Simulation summary

We ran r²SCAN on PdPt<sub>2</sub>Se<sub>4</sub> [Fd-3m] and found that its Im ε<sub>inter</sub> at ħω = 0.5 eV is 4.9, its Im ε<sub>inter</sub> at ħω = 0.75 eV is 5.7, its Im ε<sub>inter</sub> at ħω = 1 eV is 28, its Im ε<sub>inter</sub> at ħω = 1.25 eV is 33, its Im ε<sub>inter</sub> at ħω = 1.5 eV is 25 and its Im ε<sub>inter</sub> at ħω = 2 eV is 24. When CaCuP [I4<sub>1</sub>md] is calculated with r²SCAN, the Im ε<sub>inter</sub> at ħω = 0.5 eV is 0.03, the Im ε<sub>inter</sub> at ħω = 0.75 eV is 0.24, the Im ε<sub>inter</sub> at ħω = 1 eV is 0.49, the Im ε<sub>inter</sub> at ħω = 1.25 eV is 0.78, the Im ε<sub>inter</sub> at ħω = 1.5 eV is 2.0 and the Im ε<sub>inter</sub> at ħω = 2 eV is 18. We ran r²SCAN on MgPt5P [P4/mmm] and found that its Im ε<sub>inter</sub> at ħω = 3 eV is 16 and its Im ε<sub>inter</sub> at ħω = 5 eV is 6.8. When CaCu5-type YbNi<sub>5</sub> is calculated with r²SCAN, the Im ε<sub>inter</sub> at ħω = 0.5 eV is 80, the Im ε<sub>inter</sub> at ħω = 0.75 eV is 55, the Im ε<sub>inter</sub> at ħω = 1 eV is 40, the Im ε<sub>inter</sub> at ħω = 1.25 eV is 30, the Im ε<sub>inter</sub> at ħω = 1.5 eV is 26 and the Im ε<sub>inter</sub> at ħω = 2 eV is 20. When Y<sub>2</sub>Pd<sub>2</sub>B<sub>2</sub>CN [P4mm] is calculated with r²SCAN, the Im ε<sub>inter</sub> at ħω = 0.5 eV is 15, the Im ε<sub>inter</sub> at ħω = 0.75 eV is 11, the Im ε<sub>inter</sub> at ħω = 1 eV is 7.9, the Im ε<sub>inter</sub> at ħω = 1.25 eV is 6.0, the Im ε<sub>inter</sub> at ħω = 1.5 eV is 5.8 and the Im ε<sub>inter</sub> at ħω = 2 eV is 8.9. When TiMoZn6 [P4/mmm] is calculated with r²SCAN, the Im ε<sub>inter</sub> at ħω = 0.5 eV is 22, the Im ε<sub>inter</sub> at ħω = 0.75 eV is 23, the Im ε<sub>inter</sub> at ħω = 1 eV is 23, the Im ε<sub>inter</sub> at ħω = 1.25 eV is 19, the Im ε<sub>inter</sub> at ħω = 1.5 eV is 20 and the Im ε<sub>inter</sub> at ħω = 2 eV is 13. We ran r²SCAN+rVV10 on BaCuAl [P4/nmm] and found that its Im ε<sub>inter</sub> at ħω = 3 eV is 8.8 and its Im ε<sub>inter</sub> at ħω = 5 eV is 4.2. We ran r²SCAN on Y6As3TeS2 [C2/m] and found that its Im ε<sub>inter</sub> at ħω = 3 eV is 6.4 and its Im ε<sub>inter</sub> at ħω = 5 eV is 8.2. When InSbSe<sub>4</sub> [P2/m] is calculated with r²SCAN+rVV10, the Im ε<sub>inter</sub> at ħω = 0.5 eV is 2.3, the Im ε<sub>inter</sub> at ħω = 0.75 eV is 6.3, the Im ε<sub>inter</sub> at ħω = 1 eV is 8.5, the Im ε<sub>inter</sub> at ħω = 1.25 eV is 8.0, the Im ε<sub>inter</sub> at ħω = 1.5 eV is 8.5 and the Im ε<sub>inter</sub> at ħω = 2 eV is 4.3. When CaPd<sub>12</sub> [P6/mmm] is calculated with r²SCAN, the Im ε<sub>inter</sub> at ħω = 0.5 eV is 81, the Im ε<sub>inter</sub> at ħω = 0.75 eV is 52, the Im ε<sub>inter</sub> at ħω = 1 eV is 40, the Im ε<sub>inter</sub> at ħω = 1.25 eV is 34, the Im ε<sub>inter</sub> at ħω = 1.5 eV is 27 and the Im ε<sub>inter</sub> at ħω = 2 eV is 17. When Sc<sub>6</sub>Ge<sub>2</sub>SiS<sub>3</sub> [C2/m] is calculated with r²SCAN, the Im ε<sub>inter</sub> at ħω = 0.5 eV is 20, the Im ε<sub>inter</sub> at ħω = 0.75 eV is 15, the Im ε<sub>inter</sub> at ħω = 1 eV is 16, the Im ε<sub>inter</sub> at ħω = 1.25 eV is 16, the Im ε<sub>inter</sub> at ħω = 1.5 eV is 17 and the Im ε<sub>inter</sub> at ħω = 2 eV is 14. When Ti<sub>5</sub>Re<sub>4</sub>Ga [P4/mmm] is calculated with r²SCAN, the Im ε<sub>inter</sub> at ħω = 3 eV is 20 and the Im ε<sub>inter</sub> at ħω = 5 eV is 15.